First-principles data

Calculations on bromine at an interstitial site in Ni₂Al₃ (P3̄m1) (alternative low-energy site, Br coordinated by 6 Al and 1 Ni, host Ni displaced off lattice sites, 0.78 Å from the nearest ideal Ni site) with r²SCAN yield a shortest bromine-aluminum distance of 2.30 Å and a shortest bromine-nickel distance of 2.75 Å.

With r²SCAN, we obtain for diffusion of interstitial bromine in purple plague (Fm3̄m) (highest-lying saddle configuration for diffusion in 3D, bromine neighboured by 5 Al and 2 Au, host aluminum dislodged from lattice sites) a shortest bromine-aluminum distance of 2.41 Å, a shortest bromine-gold distance of 2.66 Å and a Br offset from the closest perfect-lattice Al position (a vacancy) of 1.64 Å.